According to PBEsol on HSE06 geometries, an aluminum-on-titanium substitution (Al(Ti)) in anatase TiO₂ (charge +1, spin 1, about Cs symmetry, nucleus: Ti with 6 O at 1.85 to 2.10 Å, 2.1 Å from the atom with the most spin) (remark: a lower, rearranged state exists) has an isotropic HFCC of titanium-47 of 1.43 MHz, an axial component of the ⁴⁷Ti hyperfine tensor, (A∥ − a_iso)/2 of -0.08 MHz, a ⁴⁷Ti quadrupolar coupling constant of 21.7 MHz and a local spin population from Voronoi analysis of -0.023 electrons.